DFT results

With r2SCANh, we obtain for S2 Sc2 Te1 (P-3m1, No. 164) a computed smallest direct gap of 2.042 eV. Calculations on ordered Sn<sub>0.125</sub>Si<sub>0.875</sub> (R3, No. 146) with r2SCAN (remark: doubtful: differences from other cells or methods may come from unequal k-meshes, smearings or other settings) yield an average linear CTE at room temperature of 3.648 10⁻⁶/K and an average Grüneisen parameter at room temperature of 0.502. With r2SCAN, we obtain for Pb1 Se3 Te1 Zn3 (R3m, No. 160) a heat of formation of -0.63 eV atom⁻¹. With LDA, we obtain for Pd1 V1 (P4/nmm, No. 129) (in the TaPd lattice) a density of electronic states g(E) within roughly 0.2 eV on either side of the Fermi level of 1.140 states/eV per atom. With PBEsol, we obtain for S5 Sr6 Te1 (C2/m, No. 12) (in the Ba<sub>6</sub>S<sub>5</sub>Te lattice) a softest optical mode frequency at q = 0 (negative if unstable) of 51.24 cm^-1. Calculations on Ag2Ga2S3Te (C2) (+1.5% biaxial strain in the (001) plane) with DD-RSH-CAM yield a computed smallest direct gap of 2.180 eV. With LDA+SOC, we obtain for Al1 As1 In2 P2 (P3m1, No. 156) a hole effective mass (harmonic mean over directions) of 0.144 m0. With vdW-DF2, we obtain for SiGeN2 (Pmn21) a B<sub>0</sub> of 111 GPa. Calculations on Ba4 Br1 Sb1 Te2 (I4/mmm, No. 139) with vdW-DF-cx yield a hole effective mass (harmonic mean over directions) of 0.363 m0. Calculations on Hf1 Pt1 Sr1 (P4/nmm, No. 129) with PBEsol yield a c<sub>33</sub> of 68.89 GPa, a c<sub>44</sub> of 20.70 GPa, a polarization-averaged intraband plasma energy of 3.461 eV, a Drude ħω_p (ab-plane component) of 4.102 eV, a ħω_p,c of 1.511 eV and a bulk resistivity × MFP, directional mean of 17.08 10⁻¹⁶ Ω m². Calculations on Ir1 Mg1 Pb1 Sc1 (F-43m, No. 216) (in the MgScIrSn lattice) with HSE06 yield a computed band-gap energy of 0.65 eV. With rigid-ion Morse (force field), we obtain for Ca2 O4 Sn1 (Pbam, No. 55) (biaxially strained by +3% in the (001) plane, cell otherwise fixed) (remark: without LO-TO splitting) a highest-frequency Γ mode without LO–TO splitting of 681 cm^-1. With mTASK, we obtain for Pb1 Rb2 S4 Zn2 (C2/m, No. 12) a hole effective mass (harmonic mean over directions) of 1.179 m0. Calculations on CuZnAl4 (I41/amd) with HSE06 yield a density of electronic states g(E) within roughly 0.4 eV on either side of the Fermi level of 0.224 states/eV per atom. Calculations on Ba1 Si1 Zn2 (R-3m, No. 166) with HSE06 yield a heat of formation of -0.13 eV atom⁻¹. With PBEsol, we obtain for Ge1 O4 Ti1 (Cmmm, No. 65) (under 10 GPa) a V/N of 9.5 Å^3/atom.